Calculated properties

an O vacancy with added 2 H near the interface of amorphous Al2O3 on SnO(001), 1.1 Å into the amorphous Al2O3 from interface 1 by HSE06+D3(BJ) (remark: one site in one model; not checked against measurements) → binding energy (positive if bound) relative to 2 separate atoms of interstitial H 4.9 Å into the amorphous Al2O3 (Fermi level at the VBM of SnO) 0.02 eV, binding energy (positive if bound) relative to 2 separate atoms of interstitial H 4.9 Å into the amorphous Al2O3 (Fermi level at mid-gap of SnO) 0.26 eV, binding energy (positive if bound) relative to 2 separate atoms of interstitial H 4.9 Å into the amorphous Al2O3 (Fermi level at the CBM of SnO) 0.51 eV